{"compound": "wurtzite GaN", "system": "vacant nitrogen site, charge +2, spin 1/2, about C3v symmetry, nucleus: Ga with 4 N at 1.93 to 2.00 Å, 5.3 Å from the atom with the most spin, mean of 3 alike", "method": "DD-PBE0 on HSE06 geometries", "remark": "this charge is never the stable one", "quadrupole coupling eQVzz/h of ⁶⁹Ga [MHz]": 17.2, "net spin on the atom (in its Voronoi cell) [electrons]": 0.003}